First-principles data

Compound, Case, Method, Remark, Lower limit of log10 of the uptake rate on Si3N4 over that on SiO2 (150 °C), Lower limit of log10 of the uptake rate on Si3N4 over that on SiO2 (250 °C), Upper limit of log10 of the uptake rate on Si3N4 over that on SiO2 (150 °C), Upper limit of log10 of the uptake rate on Si3N4 over that on SiO2 (250 °C)
amorphous Si3N4 bearing 4.3 NH2 and 4.3 NH nm⁻² compared with amorphous SiO2 bearing 4.1 OH nm⁻², "initial uptake of tricarbonyl(trimethylenemethane)ruthenium after the inhibitor (dimethylamino)trimethylsilane (100 Pa; a full layer wherever it stays), precursor at 10 Pa", transition-state theory on r2SCAN+rVV10 (no better than guessing on published processes), "this method missed its lab check on sticking probabilities; first steps on ideal surfaces, not a film's selectivity; one patch of a glass that a learned potential made; the limits are for a further step that takes 1 s or no time; the reference surface relaxed to a lower form; the slab has a lower form; this approach missed its lab check on selectivity; uptake on SiO2 is rough", 20.0, 14.7, 27.7, 24.6